Simulation summary

1. clean Cu(111) vs. methylated amorphous SiO$_{2}$ as a proxy for SiOCH, with Si-CH$_{3}$ and OH densities of 2.8 and 1.4 nm⁻², initial uptake of RuO4 after the inhibitor acetylacetone (enol) (100 Pa; a full layer wherever it stays), P$_{prec}$ = 10 Pa: transition-state theory on r2SCAN+rVV10 (no better than guessing on published processes) (remark: this method missed its lab check on sticking probabilities; first steps on ideal surfaces, not a film's selectivity; one patch of a glass that a learned potential made; the slab may have a lower form; this approach missed its lab check on selectivity; uptake on Cu(111) may be too high; uptake on SiOCH may be too low) log10 of the uptake rate ratio of Cu(111) to SiOCH at 150 °C 13.2, log10 of the uptake rate ratio of Cu(111) to SiOCH at 250 °C 11.5, log10 of the uptake rate ratio of Cu(111) to SiOCH at 350 °C 10.2